Computed values

At the r²SCAN level, ZrMoHfTaC2N2 (C2/m) (remark: doubtful: the cell and its end members may not have kept one structure) shows a mixing energy relative to Zr2HfTaC2N2 and Mo2HfTaC2N2 in the C2/m structure of -43.36 meV/atom.